Computed values

We ran MACE-MPA-0 (machine-learned potential) on copper replacing manganese (Cu_Mn) in tetragonal Hf2MnRh (space group P4/mmm, #123) (1 in 8) and found that its substitutional energy is 0.64 eV.
When vanadium replacing silicon in tetragonal FeSi2 (space group P4/mmm, #123) (1 in 16) is calculated with HSE06, the substitutional energy is 1.15 eV.
When thallium replacing indium (Tl_In) in trigonal SrInP (space group P3m1, #156) (1 in 9) is calculated with rVV10 (remark: doubtful: it includes the strain energy of another functional's geometry), the substitutional energy is 0.25 eV.
We ran r²SCAN+rVV10 on chlorine replacing oxygen (Cl_O) (site 6 of 6) in monoclinic CaLaFeSnO6 (space group Pc, #7) (1 in 24) (remark: not the ground state; doubtful: it includes the strain energy of another functional's geometry) and found that its substitutional energy is 3.03 eV.